compound; space group; system; method; work function [eV]; expt.
MoGa2; #70; (311) facet; r2SCAN+rVV10; 4.5; -
MgRhSb; #216; (110) facet; GGA-PBEsol; 4.2; -
LiPdH3; #221; (210) facet; r2SCAN meta-GGA; 4.1; -
V2RuB2; #127; (201) facet; r2SCAN meta-GGA; 4.8; -
YMoC2; Pnma; (100) surface; r2SCAN meta-GGA; 4.1; -
Ir3Zn2Si; #65; (001) facet; r2SCAN meta-GGA; 4.1; -
DyTi2Ga4; I4/mmm; (101) surface; r2SCAN meta-GGA; 4.5; -
Heusler Co2TaAl; -; (331) facet; r2SCAN meta-GGA; 4.5; -
IrCu3; #62; (001) facet; r2SCAN meta-GGA; 4.7; -
Co2Ga3; #164; (10-10) facet; r2SCAN meta-GGA; 4.3; -
C49 titanium disilicide; -; (021) facet; r2SCAN meta-GGA; 4.8; TiSi2 (Fddd): work function = 3.95 eV
NdFeRu; #74; (013) facet; r2SCAN meta-GGA; 3.2; -
ZrTi2Ni; #63; (011) facet, non-spin-polarized; r2SCAN meta-GGA; 3.9; -
Sr3Ti2O6; #139; (101) facet; r2SCAN meta-GGA; 1.8; -
Fe3C-type Pt3Si; -; (021) facet; r2SCAN meta-GGA; 5.3; -
FeCo3Al2; #164; (10-12) facet; r2SCAN meta-GGA; 4.8; -